PBEsol+SOC predicts that EuZn2Sn2(100) (P4/nmm) (4.5 Å thick) has a magnetic moment of 1.35 μB per atom.
r²SCAN+SOC gives a neutral Ta-site vacancy (V_Ta) in TaNb3C2N2 (P-6m2) (32-atom supercell, elemental reference states) a formation energy of 4.22 eV.
PBEsol predicts that HfTi3V2Ta4C10 (Pm) has a formation energy of -0.74 eV per atom.
MS-PBEl predicts that FrInO2(110) (I-42d) (11.2 Å thick) (remark: doubtful: it includes the strain energy of another functional's geometry) has a surface energy of 0.55 J/m².
HSE06 predicts that LiSrMgSiN3 (C2/m) has a theoretical band gap of 4.19 eV.
r²SCAN+D3(BJ) gives Ti2Mo3S10 (Cm) a lattice constant a of 15.20 Å, a lattice constant b of 3.232 Å, a lattice constant c of 11.11 Å, a density of 4.309 g/cm³, a mean distance to the nearest neighbour of 2.397 Å and a β of the conventional cell of 95.78 °.
PBEsol predicts that the (110) surface of In2AsSb (I-42d) (11.2 Å film) has an electron affinity of 4.09 eV.
HSE06 predicts that SrAgZn2In (Imm2) (remark: doubtful: it includes the strain energy of another functional's geometry) has a formation energy of -0.23 eV per atom.
r2SCAN gives Mo substituting for vanadium (Mo_V) in palmierite-type strontium orthovanadate (sublattice concentration 1/4) a substitution energy of 3.30 eV.
rev-vdW-DF2 gives Bi4Se7S (Cm) a formation energy of -0.31 eV per atom.
r2SCAN predicts that Sc2ZrO(11-20) (P6_3/mmc) (7.9 Å thick) has a mean distance to the nearest neighbour of 2.360 Å, a distance between the film's outermost nuclei of 6.338 Å and a shortest distance between two atoms of 2.060 Å.
r2SCAN gives FeCo4Pd6Cu (Pmm2) a theoretical band gap of 0.00 eV.
r2SCAN gives a (100) thin film of RuIn3 (thickness ≈ 7 Å, Cd substituted for the outermost In) a work function of 3.80 eV.
HSE06 gives CaFe2Si2 (Fmmm) (remark: doubtful: the cell isn't fully relaxed) a theoretical band gap of 0.00 eV.
PBEsol gives Y3FeAl3Sn2(10-10) (P-62m) (6.2 Å thick) a work function of 3.77 eV.
HSE06 gives Co substituting for Fe (Co_Fe) in Cs2RbFeF6 (Fm-3m) (sublattice concentration 1/4) (remark: doubtful: the run may have ended in a false, metastable or unconverged electronic or spin state) a theoretical widest gap near the Fermi level of 4.894 eV, a theoretical gap between filled and empty levels of 4.894 eV and a net spin moment of the cell of 15 μB.